When CsCl-type ZrRu is calculated with DFT (LDA), the bulk modulus K is 215 GPa.